DFT results

- orthorhombic beryllium tin nitride BeSnN2 (Pna21, #33): HSE06 calculated smallest valence-to-conduction band separation at the same k-point 2.56 eV
- tetragonal cesium palladium gold chloride Cs2PdAuCl5 (P4/mmm, #123): HSE06 calculated smallest valence-to-conduction band separation at the same k-point 2.05 eV, ρ 4.35 g/cm3, formation energy with respect to competing phases 56 meV per atom
- rhombohedral copper trifluoride (R-3c, #167): LDA calculated smallest valence-to-conduction band separation at the same k-point 0.54 eV
- LiCuBr2 (I-42d): HSE06 calculated smallest valence-to-conduction band separation at the same k-point 3.49 eV